Calculated properties

compound	space group	case	method	remark	result
KLiTe2	P63/mmc	at 0.5 GPa	PBE	-	(V − V0)/V0 -2.996 %
CuMnO2	P-1, triclinic	under 4.5 GPa pressure	PBE	doubtful	orientationally averaged effective hole mass (harmonic average) 3.627 m0
ScLuGa2O6	P-3m1, trigonal	-	WC	doubtful: it includes the strain energy of another functional's geometry	E_f -2.83 eV/atom
PbSi5C6	P31m, trigonal	-	PBE+D3(BJ)	-	volume 11.4 Å3/atom
ordered Hf0.5Zr0.5O2	C2/m, monoclinic	-	r2SCAN	-	volume 14.6 Å3/atom
MgCdPI	P3m1	+0.5% biaxial strain in the (0001) plane	LDA	-	E_strain 0.447 meV per atom; mean biaxial stress (tension positive) 0.546 GPa
Co3PdB2	Fmm2	-	WC	-	magnetic moment 0.46 μB/atom
Sb2SeTe2	R3m	-	PBE+D3(BJ)+SOC	doubtful: it includes the strain energy of another functional's geometry	E_f -0.16 eV/atom